{"formula": "Ga5PAs4", "sg": "#160", "case": "+2% biaxial strain parallel to (0001), zero out-of-plane strain", "xc": "r2SCAN+D3(BJ)", "electron band mass [m_e]": 0.03}
{"formula": "Na2Sb2O3Se", "sg": "#44", "xc": "PBE", "electron band mass [m_e]": 0.77}
{"formula": "elpasolite Rb2KBiF6", "xc": "PBEsol", "remark": "doubtful", "electron band mass [m_e]": 2.61}
{"formula": "Bi2Se3", "sg": "Pnma", "case": "+1% biaxial strain in the (100) plane", "xc": "PBE+D3(BJ)", "electron band mass [m_e]": 0.42, "measured": "unstrained Bi2Se3 (trigonal, R-3m): electron mass = 0.15 m_e (density-of-states)"}
{"formula": "Bi2InSbTe6", "case": "sheet", "xc": "MS2", "electron band mass [m_e]": 0.32}
{"formula": "magnesium zinc oxide (MgZnO2)", "sg": "#12", "case": "+3% biaxial strain parallel to (001)", "xc": "r2SCAN", "electron band mass [m_e]": 0.28}
{"formula": "TiSiC2", "sg": "#8", "case": "at 6 GPa", "xc": "PBE", "remark": "doubtful", "electron band mass [m_e]": 1.62}
{"formula": "indium aluminum nitride (InAl3N4)", "sg": "#156", "case": "at 10 GPa", "xc": "GLLB-SC", "electron band mass [m_e]": 0.36}
{"formula": "silicon dioxide", "sg": "#15", "case": "+1.6% biaxial strain parallel to (010)", "xc": "PBEsol", "electron band mass [m_e]": 0.55, "measured": "SiO2 (amorphous): electron mass = 0.5 m_e (film, tunnelling effective mass, thermally grown thin oxide, Fowler-Nordheim tunnelling)"}
{"formula": "GeSi2N4", "sg": "#11", "case": "+2% strain along [010], no Poisson relaxation", "xc": "GFN1-xTB (tight binding)", "electron band mass [m_e]": 0.95}
{"formula": "Cd7Se2Te5", "sg": "R3m", "xc": "r2SCAN", "electron band mass [m_e]": 0.09}
{"formula": "gallium aluminum nitride (GaAl2N3)", "sg": "#71", "xc": "r2SCAN", "electron band mass [m_e]": 0.39}
{"formula": "Zr3GeO8", "sg": "#38", "xc": "PBE", "electron band mass [m_e]": 0.75}
{"formula": "BaSrHfSnO6", "sg": "F-43m", "xc": "PBEsol", "electron band mass [m_e]": 0.35}
{"formula": "barium zirconium titanium oxide (Ba2ZrTiO6)", "sg": "#38", "case": "+3% biaxial strain parallel to (001)", "xc": "PBEsol", "electron band mass [m_e]": 1.40}
{"formula": "PbAs2O2Te2", "sg": "#166", "xc": "rVV10", "electron band mass [m_e]": 0.07}
{"formula": "18R-zinc(II) sulfide", "xc": "LDA", "electron band mass [m_e]": 0.17, "measured": "ZnS (phase not stated): electron mass = 0.28 m_e (300 K)"}
{"formula": "scandium gallium aluminum nitride (ScGa2Al2N5)", "sg": "#160", "case": "at 10 GPa", "xc": "SCAN", "electron band mass [m_e]": 1.52}
{"formula": "indium(II) selenide", "case": "ultrathin sheet, +1.5% in-plane biaxial strain", "xc": "PBEsol", "electron band mass [m_e]": 0.17}
{"formula": "indium gallium aluminum oxide (In2GaAlO6)", "sg": "#8", "xc": "MS2", "electron band mass [m_e]": 0.22}
{"formula": "sodium lithium fluoride (Na5LiF6)", "sg": "#12", "xc": "PBEsol", "electron band mass [m_e]": 0.58}
{"formula": "barium strontium hafnium oxide (BaSrHf2O6)", "sg": "#44", "xc": "PBE", "remark": "doubtful", "electron band mass [m_e]": 0.56}
{"formula": "tin hafnium sulfide (Sn2HfS6)", "sg": "#164", "case": "-2% biaxial strain parallel to (0001)", "xc": "PBE+D3(BJ)", "electron band mass [m_e]": 0.49}
{"formula": "PbSrTi2O6", "sg": "P4/mmm", "xc": "r2SCAN", "remark": "doubtful", "electron band mass [m_e]": 0.67}
{"formula": "scandium gallium aluminum nitride (ScGa2AlN4)", "sg": "#156", "case": "+1.2% biaxial strain parallel to (0001)", "xc": "r2SCAN", "electron band mass [m_e]": 0.23}
{"formula": "silver bismuth sulfide (Ag3BiS3)", "sg": "#161", "xc": "PBE", "electron band mass [m_e]": 0.45}
{"formula": "WMoSe2Te2", "sg": "#156", "xc": "GLLB-SC", "electron band mass [m_e]": 0.46}
{"formula": "WMoSe3Te", "sg": "#156", "xc": "PBE+D3(BJ)", "electron band mass [m_e]": 0.56}
{"formula": "indium(II) telluride", "sg": "#187", "case": "+1.5% biaxial strain parallel to (0001)", "xc": "r2SCAN", "electron band mass [m_e]": 0.06, "measured": "unstrained InTe (tetragonal, I4/mcm): electron mass = 0.09 m_e"}
{"formula": "zinc-blende AlP", "sg": "F-43m", "case": "+0.75% shear strain between [110] and [001]", "xc": "PW91", "remark": "doubtful", "electron band mass [m_e]": 0.33}
{"formula": "CdZn3Se4", "sg": "Pmm2", "xc": "GLLB-SC", "electron band mass [m_e]": 0.11}
{"formula": "SnGeO2", "sg": "Cmc21", "xc": "LDA", "electron band mass [m_e]": 0.33}